Calculated properties

CaAuSb (P63mc) by DFT-PBEsol → lattice constant a 4.652 Å, lattice constant c 7.586 Å, density 8.383 g/cm³, mean distance to the nearest neighbour 2.865 Å, shortest distance between two atoms 2.771 Å
MoCo$_{2}$Ni (Fmmm) by hybrid DFT (HSE06) → volume 11.2 Å³/atom
CsH$_{2}$I (Pmmn), $\mathrm{Te_{I}}$, sublattice concentration 1/8 by DFT (r2SCAN) → lattice constant a 5.486 Å, lattice constant b 5.676 Å, lattice constant c 8.168 Å, mean distance from the doped site to its 2 nearest neighbours 2.924 Å, change in volume per atom 0.534 %
La$_{3}$AgO$_{6}$(110) surface (P2/m), 6.4 Å thick film by r²SCAN+D3(BJ)-ATM (remark: doubtful: it includes the strain energy of another functional's geometry) → surface energy 0.87 J/m2
Mg$_{3}$Al$_{2}$SiO$_{8}$ (Cm) by hybrid DFT (HSE06) → formation energy -2.82 eV/atom
KLuO$_{2}$ (P6$_{3}$/mmc) by MACE-MPA-0 (machine-learned potential) → volume 15.5 Å³/atom
MgSc$_{3}$Pt$_{2}$ (Pmc2$_{1}$) by DFT (r2SCAN) → density of states within about 0.4 eV of the Fermi level 0.794 states/eV per atom
CdSnO3 (R3c) by DFT-PBEsol (remark: doubtful) → static dielectric constant 15.8